Simulation summary

Zr8N7 (space group Fm-3m) (spin-orbit: if heavy) was studied in DFT (r2SCAN), where its r2SCAN resistivity of a square wire of width 8 nm at room temperature, including any spin-orbit correction equals 69.1 micro-ohm cm.
Within DFT (r2SCAN), CsB3Se5 (space group P21/c) is found to have a compression modulus of 28 GPa.
Within DFT (r2SCAN), the AgAlSi2AsP3 (010) surface (space group P1) (remark: may be polar) is found to have a surface energy σ of 0.90 J m-2.
Within r²SCAN+rVV10, PbSn2PoTe2 (space group Pnma) is found to have a modulus of rigidity of 14 GPa and an elastic modulus of 35 GPa.
Rb2Mg6O7 (space group P4_2/mnm) was studied in hybrid DFT (HSE06), where its calculated smallest direct gap equals 3.64 eV, its D_calc equals 3.21 g/cc and its energy above the convex hull of competing phases equals 255 meV/atom.
Within DFT (r2SCAN), the (11-22) surface of hexagonal BaTiO3 (space group P63/mmc) is found to have a surface energy σ of 1.29 J m-2.
Within Boltzmann equation in r²SCAN+U, MgNiO2 (space group P4/nmm) is found to have a κC/(κP + κC) at room temperature (r2SCAN+U phonon BTE) of 1.25 % and a mean phonon Γ/ω at room temperature (r2SCAN+U BTE) of 1.01 %.
the CdGa2SnP4 (211) surface (space group P-42m) was studied in DFT (r2SCAN), where its surface energy σ equals 0.84 J m-2.
Within a model fitted to full electron-phonon transport (PBEsol, on bands fitted to HSE06's, with spin-orbit coupling), half-Heusler ScNiSb (carriers: holes) is found to have a p-type PF_max (averaged over directions, model fitted to full electron-phonon matrix elements) of 42 μW/(cm K²).
Within ensemble Monte Carlo (on r²SCAN's valleys corrected by HSE06), RbKSi6As6 (space group Cm) is found to have a peak electron drift velocity of 0.75 10⁷ cm/s, a field strength at which the electron drift velocity rises to 90% of its maximum of 150 kV/cm, a Monte Carlo electron mobility along the field of 71 cm²/(V s), a mean electron energy ⟨E⟩ (F = 100 kV/cm) of 0.075 eV, an electron v_avg from x = 0 to 50 nm under an applied field of 100 kV/cm of 0.53 10⁷ cm/s and an electron drift velocity vd at E = 100 kV/cm of 0.54 10⁷ cm/s.
Within DFT (r2SCAN), Er4Al (space group I4/mmm) (remark: 4f moments left out) is found to have a total magnetic moment per atom of 0.00 μB/atom.
NaYB8 (space group Cmmm) was studied in DFT (r2SCAN), where its D_calc equals 3.24 g/cc, its energy above the convex hull of competing phases equals 47 meV/atom, its atomization energy per atom equals 5.83 eV atom⁻¹ and its density of states at the Fermi energy equals 0.12 per eV per atom.
Within DFT (r2SCAN), NaLuF4 (space group Pnma) is found to have a modulus of rigidity of 43 GPa and an elastic modulus of 111 GPa.
Within hybrid DFT (HSE06), Cs2PbGe (space group I-42d) is found to have a calculated smallest direct gap of 1.12 eV and a calculated band gap including spin-orbit coupling of 1.02 eV.
The (0001) surface of CaZrSiF2 (space group P3m1) was studied in DFT (r2SCAN) (remark: may be polar), where its surface energy σ equals 0.58 J m-2.
Within G0W0 with spin-orbit coupling, In2TeSe4 (space group I4/m) is found to have a calculated band gap of 2.26 eV.
Within r²SCAN, of the electrons alone, at long wavelengths, BaGa3AlThN6 (space group P1) is found to have an optical birefringence of 0.074 and a refractive index of 2.477.
Ti3Ta3N7 (space group P1) was studied in DFT (PBEsol), where its modulus of rigidity equals 182 GPa and its elastic modulus equals 451 GPa.
Within DFT (r2SCAN), LiTlTe2 (space group I-42d) is found to have an E_form of -0.55 eV atom⁻¹.
Within DFT (r2SCAN), FeCo3Ga4 (space group P4/mmm) is found to have a modulus of rigidity of 85 GPa and an elastic modulus of 216 GPa.
Sc7MoN8 (space group Cmmm) was studied in DFT (PBEsol), where its mean atomic volume equals 10.8 Å^3/atom.
Co3Ir (space group Pm-3m) was studied in DFT (r2SCAN), where its site magnetic moment (max.) equals 2.14 μ_B, its magnetization equals 1.69 T, its abs(P(EF)) equals 55 % and its energy advantage of parallel spin alignment over the best alternative arrangement equals 148 meV per magnetic atom.
PbSnS2 (space group Pmc2_1) was studied in r²SCAN+rVV10, where its CB to CB+1 separation ΔE at the CBM k-point equals 0.98 eV, its minimum VB1–VB2 splitting over states near the VBM equals 0.19 eV, its hole effective mass in the lightest direction equals 0.35 m₀, its highest hole effective mass in any crystal direction equals 1.30 m₀, its energy separation between the VBM and the opposite-spin valence band edge equals 0.00 eV and its energy separation to the next band at the valence band maximum equals 0.52 eV.
Within DFT (r2SCAN), Ni3CuAl5 (space group R3m) (spin-orbit: if heavy) is found to have a r2SCAN resistivity of a square wire of width 8 nm at room temperature, including any spin-orbit correction of 18.1 micro-ohm cm.